First-principles data

formula & space group & theory & mean altermagnetic splitting in HSE06 [eV] \\
\hline
CoRuO4 & I41md, no. 109 & a test of r²SCAN's magnetic order (no splitting calculated) & 0.000 \\
MoClF2 & I41/amd & a study of an altermagnet's splitting in HSE06 (with r²SCAN+U's k-mesh correction) & 0.086 \\